DFT results

MgZnO2 (Pmc21), (010) surface, 11.2 Å film by r²SCAN → ionisation energy 5.21 eV
CoNi$_{7}$ (No. 187), neutral B interstitial, 24-atom simulation cell, Ni-rich chemical potentials by MACE-MPA-0 (machine-learned potential) → ΔE$_{f}$ 0.37 eV
I$_{8}$Li$_{4}$PbSn (No. 2) by PBEsol → effective mass of electrons 0.28 m0
IrNi$_{2}$PdSi$_{2}$ (No. 99), neutral Pd-on-Ni antisite, 24-atom simulation cell by PBEsol → density of electronic states g(E) within roughly 0.4 eV on either side of the Fermi level 0.383 states/eV per atom
YNi2SiP (I4mm), (100) surface, 7.7 Å film by HSE06 → work function Φ 4.14 eV
CoPd$_{2}$ (No. 71), (001) slab, 4.0 Å thick film by BLYP → density of electronic states g(E) within roughly 0.2 eV on either side of the Fermi level 1.619 states/eV per atom, spin polarization P close to the Fermi level -79.01 %, highest spin magnetic moment among all atomic sites 2.020 μ_B
AsAuBi (No. 198) by PET-MAD-S 1.6 (machine-learned potential) → aggregate compressional wave velocity V$_{P}$ 3.104 km/s, polycrystalline transverse sound velocity 1.423 km/s, Debye temperature from elastic constants 164.9 K
AlPd$_{6}$Sn$_{2}$ (No. 189) by r2SCAN+SOC → density of electronic states g(E) within roughly 0.4 eV on either side of the Fermi level 0.311 states/eV per atom